Simulation summary

Compound, Symmetry, System, Theory, Result, experiment
MgNbI4, R-3m, -, rVV10, lowest optical phonon frequency at Γ (imaginary shown as negative) 19.13 1/cm, -
rhombohedral ordered Ge₀.₂₅Si₀.₇₅, R3m, -, r2SCAN, lowest optical phonon frequency at Γ (imaginary shown as negative) 101.3 1/cm; isotropic average of the lattice thermal conductivity tensor at 300 K 79.84 W/(m K); κ_lat ⊥ c at 300 K 86.06 W/(m K); c-axis κ_lat at 300 K 67.40 W/(m K); average κ_L at 300 K (isotopically pure) 90.91 W/(m K), "Ge0.25Si0.75 (alloy, amorphous): thermal conductivity = 0.76 W/(m K) (film, differential 3-omega)"
monoclinic fergusonite LuNbO₄, -, +2% biaxial strain in the (001) plane, PET-MAD-S 1.6 (machine-learned potential), lowest optical phonon frequency at Γ (imaginary shown as negative) 98.75 1/cm, -
SnGe3, R-3m, +2% uniaxial strain along [11-20], r2SCAN, lowest optical phonon frequency at Γ (imaginary shown as negative) 40.10 1/cm, -
Pt5Sn, P-62m, -, r2SCAN, lowest optical phonon frequency at Γ (imaginary shown as negative) 39.99 1/cm, -
cubic ordered InAs₀.₂₅P₀.₇₅, Pm-3m, "+2% uniaxial strain along [110], other dimensions held", GFN1-xTB (tight binding), lowest optical phonon frequency at Γ (imaginary shown as negative) 29.91 1/cm, -
rhombohedral FrBiF₆, R-3, -, SOGGA, lowest optical phonon frequency at Γ (imaginary shown as negative) 48.79 1/cm; average high-frequency dielectric constant 2.376; isotropically averaged refractive index n(λ → ∞) 1.542; optical birefringence (extraordinary minus ordinary) 0.006, -
cubic Nb₃WO₈, Pm-3m, +2.4% uniaxial strain along [111], SevenNet-l3i5 (machine-learned potential), lowest optical phonon frequency at Γ (imaginary shown as negative) -198.2 1/cm, -